Compound, Case, Method, Remark, Result
otherwise clean AlN(10-10), "reaction In(CH3)2* + H* → InCH3* + CH4(g) (elimination from an adsorbed fragment; the group's CH3 leaves with the other site's H) at two bonded surface atoms (Al-H and N-In(CH3)2), 1.23 nm² cell", r²SCAN+rVV10, "its k-points omit Γ, so the gap may be too wide; the surface rearranged as it relaxed", calculated band gap of the thin slab before the reaction step (surface states included) 3.32 eV
clean InAs(110) surface, "etch step ClF3(g) → ClF2 (on 1 As and 1 In) + F (on 1 In) (ClF3 breaking its Cl-F bond), computational cell spanning 1.57 nm² in the surface plane", r²SCAN+rVV10, "its k-points omit Γ, so the gap may be too wide", "calculated initial thin-slab band gap including surface states 1.68 eV; calculated gap between the highest occupied and lowest unoccupied levels of the thin slab with adsorbed products, including surface states 0.93 eV"
slab of GaN(101̄0) with one NH₂ adsorbed at each top-layer Ga site and one H at each top-layer N site, "etch step *Ga + *NH2 + HCl(g) → *Ga-Cl + NH3(g) (HCl turning NH2 into NH3; once the site has reacted with 1 HCl), computational cell spanning 0.99 nm² in the surface plane", HSE06-D3(BJ)//r²SCAN+rVV10, -, calculated initial thin-slab band gap including surface states 3.58 eV; pre-reaction highest occupied energy level of the slab with respect to vacuum -6.32 eV; lowest unoccupied level of the slab relative to the vacuum level before reaction -2.75 eV
Si(111) with a monolayer of H (one on each outermost Si atom), "etch step (*Si)3SiH + OH(g) → (*Si)3Si• + H2O(g) (OH• taking H), computational cell spanning 1.15 nm² in the surface plane", r²SCAN+rVV10, "its k-points omit Γ, so the gap may be too wide", "calculated initial thin-slab band gap including surface states 1.43 eV; calculated band gap E_g of the thin slab after reaction (surface states included, any gas-phase product removed) 1.10 eV"
monoclinic HfO₂(001) hydroxylated to 7.6 bridging OH/nm², "reaction O-H* + O-SiH2(NEt2)* → (O)2SiH2* + HNEt2 (later ligand exchange; following O-H* + SiH2(NEt2)2 → O-SiH2(NEt2)* + HNEt2; the grafted Si is bonded to one O of the surface), calculated in a cell of 1.06 square nanometers", r²SCAN+rVV10, -, "calculated band gap of the thin slab before the reaction step (surface states included) 3.76 eV; calculated band gap of the thin slab after the reaction step (surface states included, any gas-phase product removed) 4.44 eV"
Ge(111) with a monolayer of H (one on each outermost Ge atom), "etch step (*Ge)SiH2F → *GeF + SiH2(g) (SiH2 leaving), computational cell spanning 1.25 nm² in the surface plane", HSE06-D3(BJ)//r²SCAN+rVV10, "its k-points omit Γ, so the gap may be too wide; other bonds change too", "calculated band gap E_g of the thin slab after reaction (surface states included, any gas-phase product removed) 1.81 eV; highest occupied energy level of the slab relative to vacuum after the reaction step and removal of any gaseous product -5.17 eV; bottom of the slab's unoccupied states relative to vacuum at the end of the step, with any evolved gas removed -3.36 eV"
clean GaAs(110) surface, "etch step *AsH + HBr(g) → Br (on 1 Ga) + *AsH-H (HBr splitting its H-Br bond; once the site has reacted with 1 HBr), computational cell spanning 1.35 nm² in the surface plane", HSE06-D3(BJ)//r²SCAN+rVV10, "its k-points omit Γ, so the gap may be too wide", "calculated initial thin-slab band gap including surface states 2.05 eV; pre-reaction highest occupied energy level of the slab with respect to vacuum -5.94 eV; lowest unoccupied level of the slab relative to the vacuum level before reaction -3.89 eV; calculated band gap E_g of the thin slab after reaction (surface states included, any gas-phase product removed) 2.05 eV; highest occupied energy level of the slab relative to vacuum after the reaction step and removal of any gaseous product -6.13 eV; bottom of the slab's unoccupied states relative to vacuum at the end of the step, with any evolved gas removed -4.08 eV"
(101) face of α-cristobalite (SiO₂) bearing 4.9 single silanols (≡Si–OH) per square nanometre, "reaction O-AlMe2* + H2O2 → O-AlMe(OOH)* + CH4 (co-reactant's ligand exchange; following O-H* + AlMe3 → O-AlMe2* + CH4; the grafted Al is bonded to one O and one OH of the surface), calculated in a cell of 1.63 square nanometers", HSE06-D3(BJ)//r²SCAN+rVV10, -, "calculated band gap of the thin slab before the reaction step (surface states included) 5.93 eV; vacuum-aligned highest occupied eigenvalue of the initial slab -7.30 eV; slab LUMO energy relative to vacuum before the reaction step -1.37 eV; calculated E_LUMO − E_HOMO of the thin slab in the TS configuration (surface states counted) 6.57 eV; calculated band gap of the thin slab after the reaction step (surface states included, any gas-phase product removed) 6.44 eV; slab HOMO energy vs. vacuum after reaction (any gas-phase product removed) -8.41 eV"